Within r2SCAN, W at the Cu(111)/TaN(0001) coincidence interface with Ta-terminated WC-type TaN (most stable site, one solute atom per 0.66 nm², matched at 4:3 surface cells, rotated by 30°, TaN strained by -0.6% and -0.6%) (remark: an idealized interface, with no sites tried inside the TaN) is found to have a nearest Cu neighbor distance of the W solute of 2.46 Å, a nearest Ta neighbor distance of the W solute of 2.55 Å, a W solute charge from Bader analysis of 0.14 e and a W solute Voronoi volume of 13.3 Å³.